With r2SCAN meta-GGA, we obtain for Hg2PbMg2Te5 (R3m) a density of 5.824 g/cm³, a mean distance to the nearest neighbour of 2.848 Å, a lattice constant a of 4.632 Å, a lattice constant c of 59.62 Å and a mean distance from the Hg site to its 4 nearest neighbours of 2.850 Å.